Computed values

- Si solute at the Σ13 (510)/[001] symmetrical tilt grain boundary of fcc Al, substituting on the most compressed Al site, one solute atom per 1.22 nm²: DFT (r2SCAN) (remark: this method missed its lab check) segregation energy relative to a substitutional site in bulk Al (negative = favorable segregation) -0.44 eV